Computed values

- Rb2NaRhBr6 (space group P-3m1): PBEsol average electronic part of the relative permittivity 3.413, long-wavelength index of refraction (isotropic average) 1.847
- Co3 Ga1 Mg2 (space group R-3m, #166): SevenNet-l3i5 (machine-learned potential) bulk modulus K 104 GPa
- Ba2 In4 O9 Sr1 (space group R32, #155): PBEsol+D3 CBM effective mass 0.26 m_e
- Ba2 Li1 O6 Ru1 (space group Fm-3m, #225): SOGGA VRH Poisson's ratio 0.277, polycrystalline longitudinal sound velocity 5.178 km s⁻¹, polycrystalline transverse sound velocity 2.877 km s⁻¹, ΘD (elastic) 410.3 K
- Mg4S2SeTe (space group Amm2): PBEsol+D3(BJ) volume 26 A^3/atom
- Sc2In3Ga3N8 (space group P3m1): BLYP CBM effective mass 0.18 m_e
- Pd4 Te1 (space group P-421c, #114): r2SCAN volume 17 A^3/atom
- Mg1 O6 Pt2 Zn1 (space group R3, #146): MACE-MPA-0 (machine-learned potential) volume 11 A^3/atom
- EuAgSF (space group P4/nmm): r2SCAN density of states N(E) averaged over approximately EF ± 0.2 eV 2.163 states/eV per atom, electron spin polarization in an energy window around EF 98.50 %, max. atomic spin moment ms 6.769 μB
- Cu1 K1 O1 (space group I4/mmm, #139), (001) biaxial strain, ε = -3%: r2SCAN E(ε) − E(0) 10.06 meV per atom, direction-averaged in-plane stress σip (positive for tension) -2.905 GPa
- As2 O2 Se1 Sr2 Te2 (space group C2/m, #12): r2SCAN+D3(BJ) (remark: doubtful) average electronic part of the relative permittivity 13.92, long-wavelength index of refraction (isotropic average) 3.731
- La1 O3 Sc1 (space group R3c, #161): PBEsol (remark: without LO-TO splitting) highest phonon wavenumber at q = 0 (without LO–TO splitting) 680 1/cm